Computed values

Si(110), with one H on each top Si atom, etch step F2(g) → F (on a further H) + F (on the site's own Si), with the surface's Si-Si (the named bond) and Si-H parted, which frees HF (the first reaction of F2 near the Si-Si back bond of (*Si)(*SiH)2SiF), 1.25 nm² cell; HSE06-D3(BJ)//r2SCAN+rVV10 (remark: its k-points omit Γ, so the gap may be too wide); calculated HOMO–LUMO gap of the thin slab before the step, including surface states 2.51 eV; vacuum-referenced highest occupied eigenvalue of the slab prior to the step -5.70 eV; E_LUMO (slab, before reaction, vs. vacuum) -3.18 eV; calculated thin-slab energy gap with the products still on the surface, taking surface states into account 2.31 eV
bare α-quartz SiO2(0001), closed by siloxane bridges, etch step (*O)4Si + H2O(g) → (*O)3Si(OH) + *OH (H2O breaking the Si-O back bond), 1.44 nm² cell; HSE06-D3(BJ)//r2SCAN+rVV10 (remark: one edge is a state of the slab's back); calculated HOMO–LUMO gap of the thin slab before the step, including surface states 7.71 eV; vacuum-referenced highest occupied eigenvalue of the slab prior to the step -9.71 eV; E_LUMO (slab, before reaction, vs. vacuum) -2.01 eV; calculated thin-slab energy gap with the products still on the surface, taking surface states into account 7.19 eV
adsorbate-free β-Si3N4(10-10), etch step HF(g) → F (on 1 Si) + H (on 1 N), with the surface's N-Si parted (HF splitting its H-F bond, starting over Si and N), 1.32 nm² cell; HSE06-D3(BJ)//r2SCAN+rVV10; calculated HOMO–LUMO gap of the thin slab before the step, including surface states 2.73 eV; vacuum-referenced highest occupied eigenvalue of the slab prior to the step -5.69 eV; E_LUMO (slab, before reaction, vs. vacuum) -2.96 eV; calculated HOMO–LUMO gap of the thin slab at the transition state, including surface states 2.76 eV